{"formula": "rhombohedral Mg3TeO6", "sg": "R-3", "xc": "r2SCAN", "bulk elastic modulus [GPa]": 137}
{"formula": "monoclinic Sb2TeS2", "sg": "C2/m", "xc": "rev-vdW-DF2", "calculated direct band gap [eV]": 0.49}
{"formula": "B2 NiAl", "sg": "Pm-3m", "case": "(110) surface, no spin", "xc": "r2SCAN", "γ_surf [J/m2]": 1.78}
{"formula": "orthorhombic GaSbTe", "sg": "Pnma", "xc": "r2SCAN+rVV10", "V/N [Å^3/atom]": 31.2}
{"formula": "monoclinic Ni2Nb8O15", "sg": "C2/c", "xc": "r2SCAN", "crystal density [g/cm3]": 6.49, "energy relative to competing phases [meV/atom]": 236, "atomisation energy per atom [eV per atom]": 6.44}
{"formula": "NdNiC", "sg": "P42/mmc", "xc": "PBEsol+DMFT at 600 K with a fixed double counting, paramagnetic", "remark": "4f levels left out; 4f moments left out", "energy gap from paramagnetic DMFT [eV]": 0.0, "m*/m_band (DMFT)": 1.18, "Sommerfeld constant per formula unit calculated within DMFT [mJ/(mol K²)]": 2.7, "maximum root-mean-square z component of the instantaneous local moment in DMFT [μB]": 1.07, "DMFT long-time local moment along one axis in the paramagnetic state, maximum over sites [μB]": 0.06}
{"formula": "orthorhombic Li2B2Se5", "sg": "Cmcm", "case": "gap: HSE06, wavelength: 589, thickness: 500", "xc": "r2SCAN with independent particles and HSE06's gap, at 589 nm", "real part of the refractive index at 589 nm (provided the direct gap exceeds the photon energy)": 2.42, "birefringence Δn at 589 nm for a photon energy below the direct gap": 0.572}
{"formula": "rhombohedral InGaAsP", "sg": "R3m", "case": "(10-11) facet", "xc": "r2SCAN", "γ_surf [J/m2]": 0.86}
{"formula": "rutile TiO2", "sg": "P42/mnm", "xc": "r2SCAN", "crystal density [g/cm3]": 4.25, "atomisation energy per atom [eV per atom]": 6.77, "measured": "density 4.25 g/cm³ (rutile), cohesive energy 6.6 eV per atom (rutile)"}
{"formula": "orthorhombic As2S5", "sg": "Fdd2", "xc": "HSE06", "calculated Eg [eV]": 2.70, "measured": "As2S5 (amorphous): optical gap 2.2 eV (optical absorption edge)"}
{"formula": "hexagonal Mn3N", "sg": "P6322", "xc": "r2SCAN+DMFT at 600 K, paramagnetic", "maximum root-mean-square z component of the instantaneous local moment in DMFT [μB]": 3.32, "DMFT long-time local moment along one axis in the paramagnetic state, maximum over sites [μB]": 2.97, "energy gap from paramagnetic DMFT [eV]": 0.0}
{"formula": "K2Pb2O3", "sg": "I213", "xc": "GW (G0W0 from HSE06)", "calculated Eg [eV]": 3.14}